When Ba<sub>4</sub>SSe<sub>3</sub> in R-3m is calculated with TASK, the theoretical E<sub>g</sub> is 3.54 eV. When Ca<sub>2</sub>Co<sub>3</sub>Cu in R-3m (on the lattice of Ca2Co3Au) is calculated with DFT-r2SCAN, the frequency of the lowest Γ-point optical mode (negative values denote imaginary frequencies) is 101.3 cm-1. Experimentally, CdO (Fm-3m) has a smallest direct gap of 2.26 eV (polycrystal, optical, degenerate n-type, annealed at 900 C, Burstein shifted, photocurrent spectroscopy). We ran HISS on CdO in Fm-3m and found that its theoretical minimum vertical band gap is 3.402 eV. We ran rSCAN on PbSi<sub>5</sub> in C2/m (+1.2% biaxial strain in the (001) plane) and found that its theoretical E<sub>g</sub> is 0.26 eV. We ran HISS+SOC on In<sub>2</sub>Bi in P6<sub>3</sub>/mmc and found that its V/N is 29.1 Å³ per atom. We ran DFT-r2SCAN on TaNb<sub>3</sub>Pt in Cm and found that its V/N is 17.3 Å³ per atom. We ran HSEsol on Ti<sub>2</sub>C in P-3m1 (remark: doubtful: it includes the strain energy of another functional's geometry) and found that its ΔE relative to Fd-3m is 53.66 meV per atom. We ran CHGNet 0.3.0 (machine-learned potential) on BeZn<sub>2</sub>Te<sub>3</sub> in P3m1 (at 1 GPa) and found that its frequency of the lowest Γ-point optical mode (negative values denote imaginary frequencies) is 24.40 cm-1. When HfZrMo<sub>4</sub> in F-43m is calculated with r²SCAN-L, the V/N is 18.2 Å³ per atom. When Cs2Na2SeIBr in I4mm is calculated with DFT (LDA) (remark: doubtful: it includes the strain energy of another functional's geometry), the heat of formation is -1.42 eV per atom. We ran DFT (LDA) on ZnCd3SeTe3 in Pmm2 and found that its frequency of the lowest Γ-point optical mode (negative values denote imaginary frequencies) is 29.88 cm-1. We ran r²SCANh on In6Al2P5As3 in Cm and found that its theoretical minimum vertical band gap is 1.583 eV.